| crystal | space group | case | method | remark | result |
|---|---|---|---|---|---|
| Cu2InAlO4 | #164 | neutral Cu on the In site, 32-site supercell | HSE | - | computed widest gap near the Fermi level 1.156 eV; computed gap between filled and empty levels 0.479 eV; net spin moment of the cell 2 μB; largest spin moment on one atom 0.890 μB |
| ordered SnSe0.25S1.75 | #160 | - | GGA-PBEsol | - | mean electron mass 0.39 m_e |
| MgCdZnS3 | #156 | neutral Mg on the Zn site, 24-site supercell | GGA-PBEsol | - | mean outward shift of the defect site's first shell of neighbours 0.080 Å; largest shift of a host atom 0.084 Å |
| CoAl | - | (100) surface slab, approximately 8 Å thick, indexed in the unit cell of the ordered structure | GGA-PBE | - | net moment 0.31 μB/atom |
| CoNiSi2 | Pmn21 | (010) surface, 5.2 Å film | GGA-PBE | - | surface energy 2.47 J/m2 |
| In2TeSe | R3m | sheet, 3 layers | r2SCAN+D3(BJ) | - | computed smallest direct gap 0.934 eV |
| gamma''-FeN | - | substitutional Co impurity at the Fe site, on 1 of 16 sublattice sites | GGA-PBE | doubtful | density of states within about 0.4 eV of the Fermi level 0.619 states/eV per atom |
| Pt3Ge | #12 | (010) surface, 3.9 Å slab | GGA-PBEsol | - | mean distance to the nearest neighbour 2.396 Å; distance between the film's outermost nuclei 3.158 Å; shortest distance between two atoms 2.331 Å |
| YTaO4 | I-4m2 | - | GGA-PBE | - | mean electronic relative permittivity 4.459; long-wavelength refractive index (mean over directions) 2.112; birefringence (extraordinary less ordinary index) -0.117 |
| TaAs2 | #12 | substitutional P impurity at the As site (5-fold site), doped with 12.5% phosphorus | GGA-PBEsol | - | lattice constant a 9.278 Å; lattice constant b 3.357 Å; lattice constant c 7.727 Å; mean distance from the doped site to its 5 nearest neighbours 2.659 Å; change in volume per atom -1.364 % |
| LiBeAs | #129 | - | r²SCAN | - | computed widest gap near the Fermi level 1.438 eV; computed gap between filled and empty levels 1.438 eV |
| K4ZnP2 | #166 | substitutional Ga impurity at the Zn site, 1 in every 4, with +3% equibiaxial strain parallel to (0001) in the ordered crystal's frame | HSE03 | - | computed widest gap near the Fermi level 0.944 eV; computed gap between filled and empty levels 0.000 eV; largest spin moment on one atom 0.017 μB |